Calculated properties

tetragonal BaSr2CaO4 [P4/mmm] by rSCAN (remark: doubtful: the cell and its end members may not have kept one structure) → mixing energy relative to Sr3CaO4 and Ba3CaO4 in the Pm-3m structure 35.46 meV atom⁻¹